Calculated properties

With r2SCAN+rVV10, we obtain for hexagonal InCoZr (No. 189) (remark: the magnetic order is undecided) a net magnetic moment of 0.11 μB/atom. Calculations on Ti6NbRh5 (Immm) with r²SCAN yield a density of 8.27 g/cm³, an energy above competing phases of -16 meV/atom, a cohesive energy of 5.87 eV/atom and a states at Fermi level of 0.59 per eV per atom. With HSE06, we obtain for Na4SiO4 (P-1) a calculated band gap of 5.09 eV. With r²SCAN, we obtain for the (1 1 1) surface of tetragonal V₃B₂ (No. 127) a surface energy of 3.81 J/m2. Calculations on B in an interstitial position in orthorhombic Ti₄GeN₂ (No. 63) with r²SCAN yield a change of the cell's net moment with one B atom added of 0.00 μB. Calculations on tetragonal InPd₅Ge (No. 123) with r²SCAN yield a formation energy of -0.52 eV/atom. Calculations on the (10-11) surface of rhombohedral Y2Fe17 (R-3m) with RPBE yield an adsorption energy of N by RPBE of -0.87 eV. With r²SCAN, we obtain for the (101̄2) surface of Mn5Si3-type Y₅Si₃ a surface energy of 1.18 J/m2. With r2SCAN+rVV10, we obtain for Na3NbO4 (C2/m) a density of 3.93 g/cm³, an energy above competing phases of -113 meV/atom and a cohesive energy of 5.17 eV/atom. When it is measured, the density is 3.84 g/cm³ (form A, monoclinic, X-ray density, Z = 8, X-ray powder diffraction). With r2SCAN+U, we obtain for monoclinic Sr₂MnP₃O₁₁ (No. 14) a calculated least direct gap of 1.50 eV and a calculated band gap with spin-orbit coupling of 1.46 eV. Calculations on orthorhombic nickel selenate (No. 63) with r2SCAN+U, with faces that a learned potential relaxed and DFT didn't yield a formation energy of a 5 nm particle, from slabs that a learned potential relaxed and DFT didn't of -0.913 eV per atom. Calculations on orthorhombic Ni₂Co (No. 71) with r²SCAN yield a largest atomic moment of 2.03 μB, a magnetisation of 1.20 T, a size of the spin polarisation at Fermi level of 64 % and a lead of parallel spins over the best other order of 91 meV per magnetic atom.